- rhombohedral KScSeTe [R3m]: HLE17 calculated band gap 1.28 eV
- trigonal ScInN<sub>2</sub>(11-20) [P3m1], 7.1 Å film: HSE06 calculated band gap 2.09 eV
- tetragonal Rh<sub>4</sub>CoAl<sub>5</sub>(101) [P4/mmm], 11.6 Å film: r²SCAN+rVV10 calculated band gap 0.00 eV
- tetragonal La<sub>2</sub>YNi<sub>2</sub>B<sub>2</sub>N<sub>3</sub> [I4/mmm]: HSE06 calculated band gap 0.00 eV
- monoclinic CaO<sub>2</sub> [C2/c]: HSE06 calculated band gap 5.48 eV
- tetragonal YTi<sub>2</sub>Co<sub>2</sub>(100) [I4/mmm], 16.4 Å film: HSE06 calculated band gap 0.00 eV
- D019 WIr<sub>3</sub>(10-10) [P6<sub>3</sub>/mmc], 9.5 Å film: HSE06 calculated band gap 0.00 eV
- monoclinic Zn<sub>3</sub>Hg<sub>3</sub>Se<sub>4</sub>Te<sub>2</sub> [Cm]: HSE06 calculated band gap 0.63 eV